Simulation summary

With ωB97M-V//r²SCAN+rVV10, we obtain for Te(SiMe3)2 adsorbed on α-cristobalite SiO2(101) with 4.9 single silanols per nm² (molecularly adsorbed at 0.61 per nm²) (remark: the same calculation in r2SCAN+rVV10 missed its lab check) an energy of adsorption, negative when adsorption is favorable of -0.91 eV.